{"formula": "TlSCN", "sg": "Pbcm", "xc": "r2SCAN", "bulk modulus divided by modulus of rigidity": 2.40, "longitudinal wave speed cL [km s⁻¹]": 2.56, "shear wave velocity [km s⁻¹]": 1.33, "Debye sound velocity vD [km s⁻¹]": 1.49, "Debye temperature (ΘD) [K]": 158, "κ_min [W/(m K)]": 0.37}
{"formula": "SrPt4Zn8", "sg": "I4/mmm", "xc": "r2SCAN", "remark": "metallic, and in good metals electrons carry most of the heat", "bulk modulus divided by modulus of rigidity": 2.74, "longitudinal wave speed cL [km s⁻¹]": 4.06, "shear wave velocity [km s⁻¹]": 2.01, "Debye sound velocity vD [km s⁻¹]": 2.26, "Debye temperature (ΘD) [K]": 265, "κ_min [W/(m K)]": 0.70}
{"formula": "Hf3Ta3N", "sg": "Fd-3m", "xc": "r2SCAN", "remark": "metallic, and in good metals electrons carry most of the heat", "bulk modulus divided by modulus of rigidity": 2.73, "longitudinal wave speed cL [km s⁻¹]": 4.18, "shear wave velocity [km s⁻¹]": 2.07, "Debye sound velocity vD [km s⁻¹]": 2.33, "Debye temperature (ΘD) [K]": 267, "κ_min [W/(m K)]": 0.69}
{"formula": "InGaAl2O6", "sg": "C2/c", "xc": "r2SCAN", "bulk modulus divided by modulus of rigidity": 1.90, "longitudinal wave speed cL [km s⁻¹]": 6.67, "shear wave velocity [km s⁻¹]": 3.71, "Debye sound velocity vD [km s⁻¹]": 4.13, "Debye temperature (ΘD) [K]": 544, "κ_min [W/(m K)]": 1.5}
{"formula": "Ba3WO6", "sg": "R-3", "xc": "r2SCAN", "bulk modulus divided by modulus of rigidity": 3.92, "longitudinal wave speed cL [km s⁻¹]": 4.35, "shear wave velocity [km s⁻¹]": 1.90, "Debye sound velocity vD [km s⁻¹]": 2.14, "Debye temperature (ΘD) [K]": 241, "κ_min [W/(m K)]": 0.65}
{"formula": "Zr3Ir2CuGa2Al", "sg": "Amm2", "xc": "r2SCAN", "remark": "metallic, and in good metals electrons carry most of the heat", "bulk modulus divided by modulus of rigidity": 2.11, "longitudinal wave speed cL [km s⁻¹]": 5.23, "shear wave velocity [km s⁻¹]": 2.82, "Debye sound velocity vD [km s⁻¹]": 3.14, "Debye temperature (ΘD) [K]": 364, "κ_min [W/(m K)]": 0.92}
{"formula": "Ba3CrHf2O9", "sg": "C2/m", "xc": "r2SCAN+U", "bulk modulus divided by modulus of rigidity": 1.55, "longitudinal wave speed cL [km s⁻¹]": 6.37, "shear wave velocity [km s⁻¹]": 3.75, "Debye sound velocity vD [km s⁻¹]": 4.16, "Debye temperature (ΘD) [K]": 518, "κ_min [W/(m K)]": 1.4}
{"formula": "Mn2PtS6", "sg": "C2/m", "xc": "r2SCAN+rVV10", "bulk modulus divided by modulus of rigidity": 1.75, "longitudinal wave speed cL [km s⁻¹]": 3.84, "shear wave velocity [km s⁻¹]": 2.19, "Debye sound velocity vD [km s⁻¹]": 2.43, "Debye temperature (ΘD) [K]": 271, "κ_min [W/(m K)]": 0.64}
{"formula": "Na6(PO4)2·H2O", "sg": "C2/c", "xc": "r2SCAN", "bulk modulus divided by modulus of rigidity": 1.82, "longitudinal wave speed cL [km s⁻¹]": 5.81, "shear wave velocity [km s⁻¹]": 3.27, "Debye sound velocity vD [km s⁻¹]": 3.64, "Debye temperature (ΘD) [K]": 485, "κ_min [W/(m K)]": 1.4}
{"formula": "C20H16N4O16Yb2", "sg": "P-1", "xc": "r2SCAN+rVV10", "bulk modulus divided by modulus of rigidity": 2.02, "longitudinal wave speed cL [km s⁻¹]": 4.45, "shear wave velocity [km s⁻¹]": 2.43, "Debye sound velocity vD [km s⁻¹]": 2.71, "Debye temperature (ΘD) [K]": 379, "κ_min [W/(m K)]": 1.1}
{"formula": "Sc3Fe7Cu2", "sg": "R-3m", "xc": "r2SCAN", "remark": "metallic, and in good metals electrons carry most of the heat", "bulk modulus divided by modulus of rigidity": 2.19, "longitudinal wave speed cL [km s⁻¹]": 5.45, "shear wave velocity [km s⁻¹]": 2.90, "Debye sound velocity vD [km s⁻¹]": 3.24, "Debye temperature (ΘD) [K]": 398, "κ_min [W/(m K)]": 1.1}
{"formula": "Ca3CuIn3Sn2", "sg": "P-62m", "xc": "r2SCAN", "remark": "metallic, and in good metals electrons carry most of the heat", "bulk modulus divided by modulus of rigidity": 1.54, "longitudinal wave speed cL [km s⁻¹]": 4.09, "shear wave velocity [km s⁻¹]": 2.41, "Debye sound velocity vD [km s⁻¹]": 2.67, "Debye temperature (ΘD) [K]": 271, "κ_min [W/(m K)]": 0.58}
{"formula": "Y6Pd5Au", "sg": "Immm", "xc": "r2SCAN", "remark": "metallic, and in good metals electrons carry most of the heat", "bulk modulus divided by modulus of rigidity": 2.93, "longitudinal wave speed cL [km s⁻¹]": 4.18, "shear wave velocity [km s⁻¹]": 2.02, "Debye sound velocity vD [km s⁻¹]": 2.27, "Debye temperature (ΘD) [K]": 243, "κ_min [W/(m K)]": 0.59}
{"formula": "HoBi2O4I", "sg": "P4/mmm", "xc": "r2SCAN", "bulk modulus divided by modulus of rigidity": 1.75, "longitudinal wave speed cL [km s⁻¹]": 3.87, "shear wave velocity [km s⁻¹]": 2.20, "Debye sound velocity vD [km s⁻¹]": 2.45, "Debye temperature (ΘD) [K]": 276, "κ_min [W/(m K)]": 0.66}
{"formula": "CaAu2In", "sg": "P63/mmc", "xc": "r2SCAN", "remark": "metallic, and in good metals electrons carry most of the heat", "bulk modulus divided by modulus of rigidity": 2.55, "longitudinal wave speed cL [km s⁻¹]": 3.38, "shear wave velocity [km s⁻¹]": 1.72, "Debye sound velocity vD [km s⁻¹]": 1.92, "Debye temperature (ΘD) [K]": 204, "κ_min [W/(m K)]": 0.48}
{"formula": "La2Pd6Al", "sg": "P-3m1", "xc": "r2SCAN", "remark": "metallic, and in good metals electrons carry most of the heat", "bulk modulus divided by modulus of rigidity": 2.95, "longitudinal wave speed cL [km s⁻¹]": 4.28, "shear wave velocity [km s⁻¹]": 2.07, "Debye sound velocity vD [km s⁻¹]": 2.32, "Debye temperature (ΘD) [K]": 259, "κ_min [W/(m K)]": 0.66}
{"formula": "PbSnO3", "sg": "Fd-3m", "xc": "r2SCAN", "remark": "metallic, and in good metals electrons carry most of the heat", "bulk modulus divided by modulus of rigidity": 2.35, "longitudinal wave speed cL [km s⁻¹]": 5.08, "shear wave velocity [km s⁻¹]": 2.65, "Debye sound velocity vD [km s⁻¹]": 2.96, "Debye temperature (ΘD) [K]": 358, "κ_min [W/(m K)]": 0.95}
{"formula": "Sr2PtAu", "sg": "P21/m", "xc": "r2SCAN", "remark": "metallic, and in good metals electrons carry most of the heat", "bulk modulus divided by modulus of rigidity": 2.11, "longitudinal wave speed cL [km s⁻¹]": 3.11, "shear wave velocity [km s⁻¹]": 1.68, "Debye sound velocity vD [km s⁻¹]": 1.87, "Debye temperature (ΘD) [K]": 184, "κ_min [W/(m K)]": 0.39}
{"formula": "AlNb3(AsO4)6", "sg": "R3", "xc": "r2SCAN", "bulk modulus divided by modulus of rigidity": 1.19, "longitudinal wave speed cL [km s⁻¹]": 4.73, "shear wave velocity [km s⁻¹]": 2.98, "Debye sound velocity vD [km s⁻¹]": 3.28, "Debye temperature (ΘD) [K]": 396, "κ_min [W/(m K)]": 0.98}
{"formula": "Sr2TmReO6", "sg": "Fm-3m", "xc": "r2SCAN", "bulk modulus divided by modulus of rigidity": 2.36, "longitudinal wave speed cL [km s⁻¹]": 5.84, "shear wave velocity [km s⁻¹]": 3.04, "Debye sound velocity vD [km s⁻¹]": 3.40, "Debye temperature (ΘD) [K]": 422, "κ_min [W/(m K)]": 1.2}
{"formula": "YMoN2", "sg": "Pnma", "xc": "r2SCAN", "remark": "metallic, and in good metals electrons carry most of the heat", "bulk modulus divided by modulus of rigidity": 1.52, "longitudinal wave speed cL [km s⁻¹]": 7.57, "shear wave velocity [km s⁻¹]": 4.48, "Debye sound velocity vD [km s⁻¹]": 4.96, "Debye temperature (ΘD) [K]": 646, "κ_min [W/(m K)]": 1.8}
{"formula": "Ta6NbMo", "sg": "Cmmm", "xc": "r2SCAN", "remark": "metallic, and in good metals electrons carry most of the heat", "bulk modulus divided by modulus of rigidity": 3.39, "longitudinal wave speed cL [km s⁻¹]": 4.38, "shear wave velocity [km s⁻¹]": 2.01, "Debye sound velocity vD [km s⁻¹]": 2.27, "Debye temperature (ΘD) [K]": 259, "κ_min [W/(m K)]": 0.69}
{"formula": "MnCoB2", "sg": "P21/m", "xc": "r2SCAN", "remark": "metallic, and in good metals electrons carry most of the heat", "bulk modulus divided by modulus of rigidity": 1.67, "longitudinal wave speed cL [km s⁻¹]": 8.18, "shear wave velocity [km s⁻¹]": 4.72, "Debye sound velocity vD [km s⁻¹]": 5.24, "Debye temperature (ΘD) [K]": 779, "κ_min [W/(m K)]": 2.4}
{"formula": "HfZrMoPd", "sg": "F-43m", "xc": "r2SCAN", "remark": "metallic, and in good metals electrons carry most of the heat", "bulk modulus divided by modulus of rigidity": 2.34, "longitudinal wave speed cL [km s⁻¹]": 4.88, "shear wave velocity [km s⁻¹]": 2.55, "Debye sound velocity vD [km s⁻¹]": 2.85, "Debye temperature (ΘD) [K]": 323, "κ_min [W/(m K)]": 0.81}